Crystal & Symmetry & Case & Method & Remark & Substitution energy [eV] \\
\hline
Cd5Hg3Se2Te6 & Pmm2 & Br substituting for Te (site 2 of 4), 1 in 12 & DFT-HSE06 & doubtful: it includes the strain energy of another functional's geometry & 0.32 \\
HfTi$_{5}$C$_{2}$N$_{4}$ & Pmm2 & manganese atom occupying a titanium lattice site (site 5 of 5), 1 of 20 replaced & r²SCAN+rVV10 & doubtful: it includes the strain energy of another functional's geometry & 2.63 \\
Rh$_{5}$PtAl$_{6}$ & C2/m & germanium atom occupying an aluminum lattice site (next to 6 Al, 2 Pt and 6 Rh), 1 of 18 replaced & r²SCAN+SOC & - & 1.99 \\
MnFeRh$_{4}$Al$_{2}$ & P4/mmm & zinc atom occupying a rhodium lattice site, 1 of 16 replaced & DFT-PBEsol & - & 1.29 \\
SrCaZnAs$_{2}$ & Cmc2$_{1}$ & antimony atom occupying an arsenic lattice site (6-fold site), 1 of 12 replaced & PET-MAD-S 1.6 (machine-learned potential) & - & 0.51 \\
Sc$_{3}$Fe$_{8}$Ga & Cm & platinum atom occupying an iron lattice site (site 1 of 4), 1 of 24 replaced & PET-OMat-S (machine-learned potential) & - & -1.13 \\
Sc2VO5 & I-4 & Sb substituting for V (4-fold site), 1 in 5 & DFT-r2SCAN & doubtful & 4.53 \\
cassiterite (SnO$_{2}$) & - & molybdenum atom occupying a tin lattice site, 1 of 8 replaced & DFT-HSE06 & doubtful: it includes the strain energy of another functional's geometry & -0.31 \\
CaBiS$_{2}$Cl & C2/m & antimony atom occupying a bismuth lattice site, 1 of 6 replaced & TM & doubtful: it includes the strain energy of another functional's geometry & 0.33 \\
B8 MgTe & - & arsenic atom occupying a tellurium lattice site, 1 of 24 replaced & DFT-HSE06 & doubtful: it includes the strain energy of another functional's geometry & 1.93 \\
GaAlAsSb & P3m1 & germanium atom occupying an antimony lattice site (next to 4 Ga), 1 of 9 replaced & MS1 & doubtful: it includes the strain energy of another functional's geometry & 0.43 \\
Ba2PtPdGa6 & R-3m & Hg substituting for Ga, 1 in 18 & DFT-PBEsol & - & 0.29 \\